First-principles data

Na3Ce2NpTe6 [C2/m] by r2SCAN+rVV10 shifted to the HSE06 gap -> calculated absorption edge offset above E_g 0.46 eV, threshold energy for direct absorption of 10 per micrometer 2.57 eV, α_dir(589 nm) 1.3 per μm, ideal solar conversion efficiency of a 0.5 micron thick PV cell without phonon-assisted absorption 13.0 %
FrAtBr2 [R-3m] by r2SCAN+rVV10 shifted to the HSE06 gap -> calculated absorption edge offset above E_g 0.43 eV, threshold energy for direct absorption of 10 per micrometer 4.45 eV, α_dir(589 nm) 0.00 per μm, ideal solar conversion efficiency of a 0.5 micron thick PV cell without phonon-assisted absorption 3.6 %
NaSrAs [P-62m] by r2SCAN+rVV10 shifted to the HSE06 gap -> calculated absorption edge offset above E_g 0.16 eV, threshold energy for direct absorption of 10 per micrometer 2.45 eV, α_dir(589 nm) 4.2 per μm, ideal solar conversion efficiency of a 0.5 micron thick PV cell without phonon-assisted absorption 26.1 %
Ag6ClF5 [C2/m] by r2SCAN shifted to the HSE06 gap -> calculated absorption edge offset above E_g 1.42 eV, threshold energy for direct absorption of 10 per micrometer 3.36 eV, α_dir(589 nm) 0.46 per μm, ideal solar conversion efficiency of a 0.5 micron thick PV cell without phonon-assisted absorption 10.6 %